Calculated properties

VTi3Mg4N8 (R-3m); DFT-r2SCAN; shear modulus 156 GPa; elastic modulus (E) 377 GPa
Pd4IrOsMn4 (Amm2); DFT-r2SCAN; shear modulus 67 GPa; elastic modulus (E) 177 GPa
WMgN2 (P21/m); DFT-r2SCAN; shear modulus 146 GPa; elastic modulus (E) 365 GPa
Mn3RuN (P-4m2); DFT-PBEsol; shear modulus 118 GPa; elastic modulus (E) 297 GPa